Q: What does HSE06 hybrid DFT give for rhombohedral Cd$_2$ZrTiO$_6$ (R3, rhombohedral) (remark: doubtful: it includes the strain energy of another functional's geometry)?
A: The formation energy referenced to the R32 phases of CdZrO$_3$ and CdTiO$_3$ is -1.152 meV atom⁻¹.